When BaIn6 [P4/nbm, #125] is calculated with DFT (r2SCAN), the resistivity × MFP, worst axis is 58.0 ×10⁻¹⁶ Ω m². When C17H15BrO3S [P-1, #2] is calculated with r2SCAN+rVV10, the CBM effective mass is 8.90 m0. When RbNaMoO4 [P21/m] is calculated with r2SCAN shifted to the HSE06 gap, the nb(589 nm) is 1.72, the n at 589 nm along the indicatrix axis 5° from the crystallographic c axis is 1.74 and the n (λ = 589 nm, E nearly ⊥ bc) is 1.77. When CaAlGe [P-6m2, #187] is calculated with DFT (r2SCAN), the cell volume per atom is 23 A^3/atom. We ran DFT (r2SCAN) on V2Pd6Pt [C2/m, #12] and found that its resistivity × MFP, worst axis is 19.5 ×10⁻¹⁶ Ω m². We ran DFT (r2SCAN) on VZn2Al8 [C2/m, #12] and found that its D(EF) is 0.37 per eV per atom. When C8H8BiCl3N4 [P-1] is calculated with r2SCAN+rVV10, the mean Bi Bader volume is 20.1 Å3, the mean C Bader volume is 9.8 Å3, the mean N Bader volume is 14.4 Å3, the mean H Bader volume is 6.0 Å3 and the mean Cl Bader volume is 33.1 Å3. We ran r2SCAN+rVV10 on In5SnBi4 [P4/mmm, #123] and found that its cell volume per atom is 29 A^3/atom.